Computed values

orthorhombic perovskite calcium zirconate, Hf-on-Ca substitution, 1 in 8 | r2SCAN (remark: doubtful) | substitution energy: 3.68 eV
CuBC4N4 (space group P-43m), Sn substituting for B, 1 in 4 | vdW-DF-cx | net spin moment of the cell: 1 μB | largest spin moment on one atom: 0.170 μB
ordered In0.8Ga0.2As (100) surface (space group I-4m2, #119), 8.5 Å film | r2SCAN | electron affinity: 3.97 eV
LaIrZn (space group P31m, #157), Ga-on-Zn substitution, 1 in 9 | r2SCAN | density of states within about 0.4 eV of the Fermi level: 0.489 states/eV per atom
LaPdSi (space group I41md, #109) | HSE06 (remark: doubtful: it includes the strain energy of another functional's geometry) | formation energy: -1.06 eV/atom
Bi2InO4F (space group C2/m) | SevenNet-l3i5 (machine-learned potential) | volume: 14.5 Å³/atom
ZrRuI6 (space group P31m, #157) | DD-r2SCANH | computed widest gap near the Fermi level: 2.708 eV | computed gap between filled and empty levels: 2.708 eV
delta′-dititanium nitride (space group I41/amd, #141), Sr-on-Ti substitution, 1 in 20 | r2SCAN | lattice constant a: 4.183 Å | lattice constant c: 8.962 Å | mean distance from the doped site to its 3 nearest neighbours: 2.386 Å | change in volume per atom: 3.929 %
Pb5SSe2Te2 (space group Immm), (100) surface, 8.8 Å film | r2SCAN | electron affinity: 3.67 eV
NbSn2Te2S2Se2 (space group Cm, #8) | OFR2 (remark: doubtful: it includes the strain energy of another functional's geometry) | energy of mixing from NbSn2S4Se2 and NbSn2Te4Se2 in the C2/m structure: -1.036 meV/atom
PdCuAg3Au3 (space group C2) | EAM (force field) | volume: 16.0 Å³/atom
LaY2In3 (space group P4/mmm, #123), Al-on-In substitution (14-fold site), 1 in 12 | PBEsol | substitution energy: 0.33 eV
ordered Cd0.8Hg0.2S0.8Se0.2 (space group Cm, #8) | PBEsol | transverse speed of sound in a polycrystal: 1.735 km/s | elastic Debye temperature: 197.9 K
InAl2N3 (space group R3, #146), neutral Al-on-In antisite defect (site 2 of 2), 24-atom cell, from the pure elements | r2SCAN+D4 | formation energy: -3.41 eV
Ti3IrCo2 (space group P4/mmm, #123) | PBEsol | volume: 13.3 Å³/atom
Fe5Si (110) surface (space group P4/mmm, #123), 7.9 Å film | PBEsol | density of states within about 0.2 eV of the Fermi level: 1.065 states/eV per atom | spin polarisation near the Fermi level: 0.25 % | largest spin moment on one atom: 2.663 μB
zinc tungstate (010) surface (space group P21/c, #14), 4.7 Å film | WC | electron affinity: 4.04 eV
orthorhombic BeSiN2 (space group Pna21), S substituting for N (site 2 of 2), 1 in 32 | LDA (remark: doubtful: it includes the strain energy of another functional's geometry) | substitution energy: 5.62 eV
zirconium trisulfide (space group P21/m, #11), In-on-Zr substitution, 1 in 8 | HSE06+D3(BJ) | substitution energy: 5.71 eV
SrZnAsF (space group P4/nmm, #129) | vdW-DF-C09 (remark: doubtful: it includes the strain energy of another functional's geometry) | formation energy: -2.03 eV/atom
La2Zn4Al3Si (space group P-4m2, #115), neutral Al vacancy defect (5-fold site), 40-atom cell | HSE06 | density of states within about 0.4 eV of the Fermi level: 0.254 states/eV per atom
Ta4V2C3 (space group P3m1, #156), Mn-on-Ta substitution (site 3 of 4), 1 in 16 | HSE06 (remark: doubtful) | net spin moment of the cell: 3.252 μB
MgYPd4Sn2 (10-10) surface (space group R-3m, #166), 6.7 Å film | HSE06 | work function: 3.82 eV
distrontium cuprate (space group Immm, #71), Si-on-Cu substitution, 1 in 5 | PBEsol | density of states within about 0.4 eV of the Fermi level: 0.151 states/eV per atom
Ti5In2Bi (space group I4/mmm, #139) | r2SCAN | lattice constant a: 4.209 Å | lattice constant c: 16.94 Å | density: 7.500 g/cm³ | mean distance to the nearest neighbour: 2.965 Å | shortest distance between two atoms: 2.961 Å
SrCa5S6 (space group C2/m, #12) | DD-PBE0 | computed widest gap near the Fermi level: 3.949 eV | computed gap between filled and empty levels: 3.949 eV
Pb4CdSe2STe2 (space group Cm, #8) | HSE12 | computed band gap: 1.19 eV
tritin tetroxide (100) surface (space group Pbam, #55), 14.6 Å film | PET-OMAD-S (machine-learned potential) | surface energy: 0.27 J/m2
Zr3MoRu2Si3 (space group Amm2, #38) | PBEsol | density of states within about 0.4 eV of the Fermi level: 0.388 states/eV per atom
Al2AsBi (space group I-42d, #122), neutral As interstitial, 32-atom cell, from the pure elements | mBEEF (remark: doubtful: it includes the strain energy of another functional's geometry) | formation energy: 2.57 eV
simple cubic polonium (311) surface, 6.0 Å film | optPBE-vdW (remark: doubtful: it includes the strain energy of another functional's geometry) | surface energy: 0.32 J/m2
tetragonal SrCuO2, Ir-on-Sr substitution, 1 in 8 | r2SCAN | lattice constant a: 3.925 Å | lattice constant c: 3.322 Å | mean distance from the doped site to its 8 nearest neighbours: 2.178 Å | change in volume per atom: -2.731 %